1. ZrSnO4 (I-4m2), +0.8% biaxial strain in the (001) plane: rigid-ion Morse (force field) energy relative to the unstrained cell 2.342 meV/atom, mean in-plane stress, positive in tension 3.368 GPa
2. InAl4As2Sb3 (Cm), +1% uniaxial strain along [010]: PBEsol energy relative to the unstrained cell 0.666 meV/atom, uniaxial stress, positive in tension 0.778 GPa
3. FrLi3S2 (P-3m1, #164), +2% (10-10) biaxial strain: PBEsol+SOC energy relative to the unstrained cell 0.679 meV/atom, mean in-plane stress, positive in tension 0.221 GPa
4. delafossite LaCuO2 (R-3m), +3% uniaxial strain along [11-20], other dimensions held: WC energy relative to the unstrained cell 8.402 meV/atom, uniaxial stress, positive in tension 4.915 GPa
5. barium zincate (BaZnO2) (P3_121, #152), -1.2% axial strain in the [0001] direction: MACE-MPA-0+D3(BJ) (machine-learned potential) energy relative to the unstrained cell 0.629 meV/atom, uniaxial stress, positive in tension -0.980 GPa
6. Sr2SSe (P4/mmm), -0.75% biaxial strain in the (110) plane: PET-OMat-S+D3(BJ) (machine-learned potential) energy relative to the unstrained cell 1.273 meV/atom, mean in-plane stress, positive in tension -0.975 GPa
7. Cs2Rb2BeAsP (R3m), +2.25% biaxial strain in the (0001) plane, other dimensions held: PET-OMat-S (machine-learned potential) energy relative to the unstrained cell 3.904 meV/atom, mean in-plane stress, positive in tension 0.644 GPa
8. CuCdAlS3 (Cm), +2% biaxial strain in the (001) plane, other dimensions held: PBEsol energy relative to the unstrained cell 8.275 meV/atom, mean in-plane stress, positive in tension 3.170 GPa
9. smithsonite (zinc carbonate), under biaxial strain of -3% in the (11-20) plane, other dimensions fixed: r2SCAN energy relative to the unstrained cell 17.40 meV/atom, mean in-plane stress, positive in tension -10.76 GPa
10. Nb2AsP (Pc), +3.6% shear strain between [100] and [010]: B3LYP energy relative to the unstrained cell 6.018 meV/atom, shear stress 3.101 GPa
11. zinc-blende gallium nitride, -1.5% axial strain in the [111] direction: r2SCAN energy relative to the unstrained cell 3.172 meV/atom, uniaxial stress, positive in tension -5.755 GPa
12. In2GaAlP4 (Pm, #6), -2% axial strain in the [010] direction: GFN1-xTB (tight binding) energy relative to the unstrained cell 2.598 meV/atom, uniaxial stress, positive in tension -1.772 GPa
13. Pt2SeS (Fmmm), -2.25% uniaxial strain along [100]: r2SCAN energy relative to the unstrained cell 4.572 meV/atom, uniaxial stress, positive in tension -3.219 GPa
14. PtNiCuAl3 (P3m1, #156), +2.4% axial strain in the [1-100] direction: MACE-MPA-0 (machine-learned potential) energy relative to the unstrained cell 1.095 meV/atom, uniaxial stress, positive in tension 1.043 GPa
15. rock-salt strontium oxide, +0.8% (001) biaxial strain: r2SCAN+D3(BJ)-ATM energy relative to the unstrained cell 1.408 meV/atom, mean in-plane stress, positive in tension 1.622 GPa
16. Na3TeF (Pm-3m), +3.6% uniaxial strain along [111]: PET-OMAD-S (machine-learned potential) energy relative to the unstrained cell 3.706 meV/atom, uniaxial stress, positive in tension 1.581 GPa
17. Fr2NbOF5 (I4mm, #107), -3% axial strain in the [100] direction: r2SCAN+rVV10 energy relative to the unstrained cell 0.983 meV/atom, uniaxial stress, positive in tension -0.529 GPa
18. MnCo2Sn (Fm-3m, #225), shear strain of +2.25% between the [110] and [001] directions: PET-OMat-S (machine-learned potential) energy relative to the unstrained cell 2.363 meV/atom, shear stress 2.494 GPa
19. GaAlP2 (R-3m, #166), under biaxial strain of +3% in the (0001) plane, other dimensions fixed: LDA energy relative to the unstrained cell 21.06 meV/atom, mean in-plane stress, positive in tension 5.248 GPa
20. Sr2SnI6 (C2/m, #12), under biaxial strain of +3% in the (001) plane, other dimensions fixed: rVV10 energy relative to the unstrained cell 7.738 meV/atom, mean in-plane stress, positive in tension 0.854 GPa
21. Ge3Si5 (P-4m2), +3.6% biaxial strain in the (110) plane: r2SCAN energy relative to the unstrained cell 26.45 meV/atom, mean in-plane stress, positive in tension 5.421 GPa
22. trigonal BaSi2 (P-3m1), +0.75% biaxial strain in the (10-10) plane: SevenNet-0 (machine-learned potential) energy relative to the unstrained cell 0.248 meV/atom, mean in-plane stress, positive in tension 0.207 GPa
23. CsBrF2 (R-3m, #166), under biaxial strain of +1.5% in the (0001) plane, other dimensions fixed: MACE-MPA-0 (machine-learned potential) energy relative to the unstrained cell 0.641 meV/atom, mean in-plane stress, positive in tension 0.269 GPa
24. Ag2ScInS4 (I-4), +2.4% shear strain between [001] and [100]: r2SCAN energy relative to the unstrained cell 0.696 meV/atom, shear stress 0.382 GPa